Simulation summary

r2SCAN run on amorphous InGaZnO4, O atom (bonded to 1 Ga and 3 Zn; to 1 Ga and 2 Zn without the defect; 3.26 Å from the defect) at an O vacancy holding one H (charge +1; as H on metal; the missing O was bonded to 1 In, 1 Ga and 2 Zn; nearest metals Ga at 1.9 Å, Zn at 2.3 Å, Zn at 2.4 Å, In at 2.5 Å and Zn at 3.2 Å) (remark: such values missed their lab check; a learned potential made the glass) finished: electric quadrupole coupling constant C_Q of the O-17 nucleus = 2.26 MHz, electric-field-gradient (EFG) asymmetry η = 0.73